Calculated properties

1. B4N3As [P3m1], C substituting for N (site 2 of 3), doped with 8.33% carbon: DFT-PBEsol average DOS within approximately ±0.4 eV of the Fermi level 0.058 states/eV per atom
2. HfPt2Se3S2Te [Cm]: optB88-vdW (remark: doubtful) average DOS within approximately ±0.4 eV of the Fermi level 0.198 states/eV per atom
3. LaPdCu4 [R3m], neutral Pd vacancy, 24-atom cell: DFT-PBEsol (remark: doubtful) average DOS within approximately ±0.4 eV of the Fermi level 0.458 states/eV per atom
4. α-tin monoxide: vdW-DF-cx average DOS within approximately ±0.4 eV of the Fermi level 0.048 states/eV per atom
5. zirconium carbosulfide MAX phase, N substituting for C, substituted fraction x = 1/8: DFT (LDA) average DOS within approximately ±0.4 eV of the Fermi level 0.236 states/eV per atom
6. VNbCN [P3m1], Pb substituting for Nb, 25% Pb: TPSS average DOS within approximately ±0.4 eV of the Fermi level 0.507 states/eV per atom
7. LaRu2P2 [I4/mmm]: DFT-PBE average DOS within approximately ±0.4 eV of the Fermi level 0.511 states/eV per atom
8. niobium carbide [Immm]: DFT (r2SCAN) average DOS within approximately ±0.4 eV of the Fermi level 0.343 states/eV per atom
9. Au3Ag3Sn2 [Amm2], neutral Au-on-Sn antisite (site 1 of 2), 32-atom cell: DFT-PBE average DOS within approximately ±0.4 eV of the Fermi level 0.288 states/eV per atom
10. MoVS4 [P-3m1], P substituting for S (site 3 of 4), doped with 4.17% phosphorus: DFT (r2SCAN) average DOS within approximately ±0.4 eV of the Fermi level 0.199 states/eV per atom, spin polarisation in the vicinity of the Fermi level -7.09 %, total spin moment m_s of the cell 5.446 μB, max. atomic spin moment m_s 0.971 μB
11. L21 LuAu2In, Zn substituting for Au, substituted fraction x = 1/16: DFT (r2SCAN) average DOS within approximately ±0.4 eV of the Fermi level 0.321 states/eV per atom
12. Ru11Pt [Pmm2], Fe substituting for Ru (site 1 of 7), doped with 9.09% iron: WC average DOS within approximately ±0.4 eV of the Fermi level 0.946 states/eV per atom, spin polarisation in the vicinity of the Fermi level 3.17 %, total spin moment m_s of the cell 1.895 μB, max. atomic spin moment m_s 2.183 μB
13. WRuN2 [P3m1]: DFT-PBE average DOS within approximately ±0.4 eV of the Fermi level 0.534 states/eV per atom
14. GeSi8C3 [P3m1], neutral Si vacancy (site 6 of 8), 36-atom cell: DFT-PBEsol average DOS within approximately ±0.4 eV of the Fermi level 0.184 states/eV per atom
15. Hf2NbCN2 [P3m1], neutral vacancy on the C sublattice, simulation box of 24 atoms: DFT (r2SCAN) average DOS within approximately ±0.4 eV of the Fermi level 0.308 states/eV per atom
16. NbWSe3Te [P3m1], Ta substituting for Nb, substituted fraction x = 1/4: rev-vdW-DF2 (remark: doubtful: the cells may differ in a second way, such as a distortion that only some of them made, so their differences needn't come from the stated change) average DOS within approximately ±0.4 eV of the Fermi level 0.485 states/eV per atom
17. Hf2TiCN2 [P3m1], Se substituting for C, substituted fraction x = 1/4: DFT-PBEsol average DOS within approximately ±0.4 eV of the Fermi level 0.294 states/eV per atom
18. Ti2CN [Pmmn], S substituting for N, substituted fraction x = 1/8: DFT (r2SCAN) average DOS within approximately ±0.4 eV of the Fermi level 0.307 states/eV per atom
19. ordered PtS0.25Se0.75Te [P3m1], As substituting for Te (site 2 of 4), doped with 8.33% arsenic: optB88-vdW average DOS within approximately ±0.4 eV of the Fermi level 0.358 states/eV per atom
20. HfZr3N4 [Imm2], Cl substituting for N (next to 2 Hf and 4 Zr), 25% Cl: rev-vdW-DF2 average DOS within approximately ±0.4 eV of the Fermi level 0.400 states/eV per atom
21. Cs2HgGeCl6 [Amm2], neutral interstitial Cu, simulation box of 30 atoms: DFT-PBEsol average DOS within approximately ±0.4 eV of the Fermi level 0.053 states/eV per atom
22. NbMoCN [P3m1]: optB88-vdW average DOS within approximately ±0.4 eV of the Fermi level 0.317 states/eV per atom
23. ordered PtS0.5Se1.5 [P3m1], I substituting for Se (site 3 of 3), doped with 8.33% iodine: DFT (LDA) average DOS within approximately ±0.4 eV of the Fermi level 0.308 states/eV per atom
24. BiRuO3 [R3c], neutral vacancy on the Ru sublattice, simulation box of 30 atoms: DFT-PBE (remark: doubtful) average DOS within approximately ±0.4 eV of the Fermi level 0.641 states/eV per atom
25. Na2HgSn [F-43m]: DFT-PBEsol average DOS within approximately ±0.4 eV of the Fermi level 0.189 states/eV per atom
26. Mo6IrNi [Pm-3]: DFT-PBEsol average DOS within approximately ±0.4 eV of the Fermi level 1.134 states/eV per atom
27. rammelsbergite (nickel diarsenide) [Pnnm], Co substituting for Ni, substituted fraction x = 1/8: DFT (r2SCAN) average DOS within approximately ±0.4 eV of the Fermi level 0.316 states/eV per atom
28. SrPbNb2O6 [Fm-3m]: rSCAN average DOS within approximately ±0.4 eV of the Fermi level 0.315 states/eV per atom
29. TaWMo3P5 [P3m1], Se substituting for P (site 5 of 5), doped with 6.67% selenium: DFT (LDA) average DOS within approximately ±0.4 eV of the Fermi level 0.420 states/eV per atom
30. L10 PdPt: rSCAN (remark: doubtful) average DOS within approximately ±0.4 eV of the Fermi level 1.507 states/eV per atom
31. WNbS2Te2 [P3m1]: rVV10 (remark: doubtful: the average over energy may be far from the value at the Fermi level itself, and can even change the other way) average DOS within approximately ±0.4 eV of the Fermi level 0.451 states/eV per atom
32. ordered Sn0.5Ge0.5 [F-43m]: WC average DOS within approximately ±0.4 eV of the Fermi level 0.088 states/eV per atom